Simulation summary

r2SCAN run on rhombohedral Sn5Te6 [R-3m] finished: density = 6.27 g/cm³, energy above competing phases = -1 meV/atom, cohesive energy = 2.97 eV/atom, states at Fermi level = 0.44 per eV per atom
r2SCAN run on rhombohedral RbNaPbTiO4 [R3] finished: density = 4.71 g/cm³, cohesive energy = 4.85 eV/atom
r2SCAN run on monoclinic Li3Cu2Al5S10 [P21] finished: density = 2.62 g/cm³, energy above competing phases = 8 meV/atom, cohesive energy = 4.26 eV/atom
r2SCAN+U run on delafossite CuFeO2 [R-3m] finished: density = 5.50 g/cm³ [observed: density 5.41 g/cm³ (delafossite)]